Calculated properties

Task: estimate the SCAN result for RhPt [Pm-3m].
Answer: calculated VBM–CBM gap 0.0 eV

Task: estimate the rVV10 result for Mo1 Nb1 Se3 Te1 [P3m1].
Answer: ΔH_f -0.6 eV/atom

Task: estimate the PBE0-1/3 result for As1 B2 P1 [I-42d] (biaxially strained by -0.8% in the (100) plane).
Answer: calculated smallest valence-to-conduction band gap at the same k-point 3.091 eV

Q: What does r2SCAN give for pyrite-type GeN2 [Pa-3] (biaxially strained by +1% in the (001) plane)?
A: The static relative permittivity is 15.

Q: What does HSE06 give for Y3FeSb [Pm-3m]?
A: The θ_D from elastic constants is 243.9 K.

Task: estimate the LDA result for Pd2 Ta5 [I4/mmm].
Answer: calculated VBM–CBM gap 0.0 eV

Task: estimate the rVV10 result for Hf1 Pt1 S6 Zr1 [P3m1] (biaxially strained by +1.5% in the (0001) plane).
Answer: lowest q = 0 optical phonon frequency ν_opt (minus sign if imaginary) 23.28 1/cm

Task: estimate the HSE06 result for Ag1 Cr2 O8 Sc1 [I-4m2] (pressure: 5 GPa).
Answer: ΔV/V_0 -4.459 %